Computed values

* orthorhombic Al5P3Se3 (Pmm2): HSE06 optical dielectric constant 6.28, real part of the refractive index 2.51, optical birefringence 0.008, normal-incidence reflectance below the band gap 0.185, electronic contribution to the polarizability 37.8 Å³ per formula unit
* La3Y13O24 (C2), at 600 K: r2SCAN intragranular κ_lat along the a axis (grain size 100 nm) 2.9 W/mK, κ_L along b in a single 100 nm grain 2.7 W/mK, intragrain lattice thermal conductivity along c for a grain size of 100 nm 2.9 W/mK
* cubic ScRhTe (F-43m), conduction electrons: HSE06 + SOC highest power factor normalised by the relaxation time at 300 K 19 ×10¹⁰ W/(m K² s), highest power factor normalised by the relaxation time at 600 K 47 ×10¹⁰ W/(m K² s), highest power factor normalised by the relaxation time at 900 K 82 ×10¹⁰ W/(m K² s)
* orthorhombic CuAlTeSe (I2_12_12_1), temperature: 300 K: r2SCAN intragranular κ_lat along the a axis (grain size 100 nm) 2.3 W/mK, κ_L along b in a single 100 nm grain 2.4 W/mK, intragrain lattice thermal conductivity along c for a grain size of 100 nm 2.1 W/mK